Computed values

1. BaCaCd2Ag2 (P-3m1, No. 164): r²SCAN density 6.092 g/cm³, mean distance to the nearest neighbour 3.063 Å, lattice constant a 4.936 Å, lattice constant c 7.984 Å, mean distance from the Cd site to its 10 nearest neighbours 3.265 Å